Computed values

Task: estimate the r²SCAN+rVV10 result for Ag2AlSbSe4 [P1].
Answer: bulk modulus 39 GPa

Q: What does r2SCAN meta-GGA give for Sc4AsP2S [P2/m]?
A: The bulk modulus is 100 GPa.